We ran r2SCAN on SrPt2Al9 (I41/amd) and found that its C_abs/V of a small sphere in water (400–700 nm) is 11 μm²/μm³ and its C_abs/V of a small sphere in water (700–1350 nm) is 2.9 μm²/μm³. We ran r2SCAN on Al₃Ca₇N₂ (Cmmm) and found that its C_abs/V of a small sphere in water (400–700 nm) is 15 μm²/μm³ and its C_abs/V of a small sphere in water (700–1350 nm) is 9.0 μm²/μm³.